Simulation summary

- cubic BAs [F-43m], neutral As interstitial, 32-atom cell: PBE+D3(BJ) (remark: doubtful: the moment doesn't fit the electron count, so bands are partly filled on this k-mesh) net μ_spin per cell 0.776 Bohr magnetons, maximum spin magnetic moment on a single atom 0.093 Bohr magnetons
- monoclinic ordered In₀.₈Ga₀.₂P [Cm, No. 8], neutral antisite In on the P sublattice (In_P) (site 1 of 5), supercell size: 30 atoms: HSE06+D3(BJ)-ATM (remark: doubtful) net μ_spin per cell 0.500 Bohr magnetons, maximum spin magnetic moment on a single atom 0.033 Bohr magnetons